According to r2SCAN, a vacancy of C next to interstitial H in C in Fd-3m (charge -1, C3v symmetry) has a H–C bond length at the defect of 1.073 angstrom and a net spin magnetic moment of 2 μB.